near-interface oxygen vacancy in a-La2O3/a-SiO2, 0.1 Å from interface 2 in a-SiO2, coordinated by 2 La and 1 Si by DFT-HSE06 (remark: one site in one model; a metastable level; not converged with the cell's size; this method missed its lab check) => vertical level above valence band of amorphous La2O3 (charge +1 to 0) 4.15 eV, relaxation energy after the vertical transition (charge +1 to 0) 1.53 eV, vertical level above valence band of amorphous La2O3 (charge 0 to +1) 1.05 eV, relaxation energy after the vertical transition (charge 0 to +1) 1.57 eV, mass-weighted displacement ΔQ between the charge states (+1/0) 5.2 amu^½ Å